DFT results

- Li4GeS4 (Pnma), on the r2SCAN structure: B3LYP calculated direct band gap 4.06 eV [experiment: band gap = 4.13 eV (orthorhombic)]